Simulation summary

Within MACE-MPA-0 (machine-learned potential), tetragonal In₂Ag₉Au (P4/mmm) (ε_biax = +1.2% in the (100) plane) is found to have a V/N of 18.8 Å³/atom.